r2SCAN meta-GGA run on PaCuSrS4 (space group P21/m) finished: hole eff. mass (b direction) = 0.29 m_0, valence-band hole effective mass at an angle of 6° to a = 1.5 m_0, hole effective mass at 6° from the c* axis = 14 m_0
r2SCAN meta-GGA run on Bi4CsF13 (space group I-4) finished: basal-plane hole effective mass = 11 m_0, c-axis hole effective mass = 4.7 m_0
r2SCAN+rVV10 run on Sr2BiGaTe5 (space group Cmc21) finished: hole eff. mass (a direction) = 0.37 m_0, c-axis hole effective mass = 0.40 m_0, hole eff. mass (b direction) = 8.5 m_0
r2SCAN meta-GGA run on U2KCsO7 (space group P4/mmm) finished: basal-plane hole effective mass = 1.9 m_0, c-axis hole effective mass = 0.76 m_0
r2SCAN+rVV10 run on C13H13Br3O3 (space group P-1) finished: m*_h (9° off [110]) = 2.8 m_0, m*_h (4° off [101]) = 6.4 m_0, m*_h (17° off [1−1−1]) = 36 m_0
r2SCAN meta-GGA run on Rb2AlHF4 (space group P4/mmm) finished: c-axis hole effective mass = 2.4 m_0
r2SCAN+rVV10 run on Ca2SrCl6 (space group P-31m) finished: basal-plane hole effective mass = 9.7 m_0, c-axis hole effective mass = 1.2 m_0
r2SCAN meta-GGA run on CeTlF5 (space group Immm) finished: c-axis hole effective mass = 1.3 m_0, hole eff. mass (a direction) = 1.9 m_0
r2SCAN+U run on tavorite LiFeSO4F (space group P-1) finished: hole eff. mass (a direction) = 42 m_0
r2SCAN meta-GGA run on KBa2ReO6 (space group P21/c) finished: hole eff. mass (b direction) = 3.9 m_0, valence-band hole effective mass at an angle of 10° to a = 10 m_0, hole effective mass at 10° from the c* axis = 20 m_0
r2SCAN meta-GGA run on AuRuS2O8 (space group P-1) finished: valence-band hole effective mass at an angle of 3° to a = 3.8 m_0, hole effective mass at 9° from the normal to the ac plane = 14 m_0
r2SCAN+rVV10 run on C3H5N9 (space group P-1) finished: effective mass of holes in the [110] direction = 2.8 m_0, m*_h (9° off [1−10]) = 12 m_0
r2SCAN+rVV10 run on C7H13IO5 (space group C2) finished: hole eff. mass (b direction) = 3.8 m_0, hole eff. mass (a direction) = 5.8 m_0
r2SCAN+U run on CoLiNa3TeO6 (space group C2) finished: hole eff. mass (b direction) = 6.0 m_0, hole eff. mass (a direction) = 9.6 m_0
r2SCAN+rVV10 run on C16H13ClO3 (space group P-1) finished: hole eff. mass (a direction) = 2.9 m_0, hole mass 5° off the c-axis = 48 m_0
r2SCAN+rVV10 run on C18H36Cl4N8O6Pt (space group P-1) finished: hole effective mass at 3° from the normal to the ac plane = 5.9 m_0, m*_h (3° off [101]) = 12 m_0